Simulation summary

Ca$_{3}$Fe$_{2}$Ge$_{4}$ (calcium iron germanide) [C2/m] by r²SCAN → net magnetic moment μ 0.0 μ_B/atom
Zr$_{6}$GaTe$_{2}$ (zirconium gallium telluride) [P$\bar{6}$2m] by r²SCAN → shear modulus 48.2 GPa, Young's modulus E 127 GPa, lateral contraction ratio ν 0.32, calculated density 7.35 g/cm³, inverse volume compressibility 117 GPa, elastic anisotropy index Aᵁ 0.28
BaNiNpS$_{3}$ (barium nickel neptunium sulfide) [Cmcm] by r²SCAN → ΔH$_{f}$ -1.8 eV/atom
La5GeS4 [I4/m] by r2SCAN+rVV10 → mean atomic volume 26 Å³/atom
Ti4Ru3Zn [Pmmm] by r²SCAN → absorptive part of the interband relative permittivity at 0.5 eV 17, absorptive part of the interband relative permittivity at 0.75 eV 21, absorptive part of the interband relative permittivity at 1 eV 28, absorptive part of the interband relative permittivity at 1.25 eV 32, absorptive part of the interband relative permittivity at 1.5 eV 37, absorptive part of the interband relative permittivity at 2 eV 31
C$_{5}$H$_{7}$BrO$_{2}$Pd [P$\bar{1}$] by r2SCAN+rVV10 → V$_{zz}$(Br) -23.6 ×10²¹ V/m², asymmetry parameter η of the Br EFG tensor 0.22, absolute value of the nuclear quadrupole coupling constant of bromine 176 MHz, maximum bromine nuclear quadrupole resonance (NQR) frequency 88.8 MHz
Na4Dy3TmSe8 [R-3m, rhombohedral] by r2SCAN+rVV10 → basal-plane hole effective mass 0.53 m_e, m$_{h}$* along c 2.9 m_e
SrRhBN [P4/nmm] by r²SCAN → C11 195 GPa, C12 131 GPa, C13 71.5 GPa, C33 227 GPa, C44 53.3 GPa, C66 111 GPa